{"formula": "ZrNbMoO6(AsO4)", "sg": "P42", "case": "carriers: holes", "xc": "HSE06 with spin-orbit coupling where it matters, at 300 K", "density-of-states mass of the holes in HSE06 [mₑ]": 4.51}
{"formula": "Ca3Bi2O8", "sg": "I41/a", "xc": "DFT-HSE06", "theoretical band gap [eV]": 2.2}
{"formula": "InHf6N4", "sg": "R-3m", "case": "(01-15) surface", "xc": "DFT-PBEsol", "work function [eV]": 3.5}
{"formula": "Al₂GaAgSb₂Te₂", "sg": "P4̄m2, #115", "xc": "r2SCAN+rVV10", "theoretical least direct gap [eV]": 0.83}
{"formula": "HgCd3Se4", "sg": "P-43m", "case": "temperature: 300", "xc": "Boltzmann equation in r2SCAN+rVV10", "mean lattice thermal conductivity at 300 K by the Boltzmann equation in r2SCAN [W/(m K)]": 1.15, "lattice thermal conductivity in its worst direction at 300 K by the Boltzmann equation in r2SCAN [W/(m K)]": 1.15, "ratio of the best direction's lattice thermal conductivity to the worst's at 300 K by the Boltzmann equation in r2SCAN": 1.00, "mean width of the phonons, as a share of their frequency, in r2SCAN with dispersion forces at 300 K [%]": 3.4, "share of the lattice thermal conductivity that is tunnelling between modes at 300 K by the Boltzmann equation in r2SCAN [%]": 9.14}
{"formula": "HfCuCsTe₃", "sg": "Cmcm, #63", "case": "(011) surface plane", "xc": "r2SCAN+rVV10", "surface energy [J/m²]": 0.4}
{"formula": "LiGe₂Br₅", "sg": "Cm, #8", "xc": "DFT-HSE06", "highest vibration at Γ, without the longitudinal shift, in HSE06 [cm⁻¹]": 302}
{"formula": "Rh3PbSn2", "sg": "P-62m", "xc": "DFT-r2SCAN", "density [g/cm³]": 10.47, "cohesive energy [eV/atom]": 4.68, "states at Fermi level [per eV per atom]": 0.257}